Simulation summary

| Crystal | Space group | Case | Theory | Calculated band gap [eV] |
|---|---|---|---|---|
| rhombohedral Ga1 La4 Mg3 | R3̄m | pressure: 3 GPa | r²SCAN | 0.0 |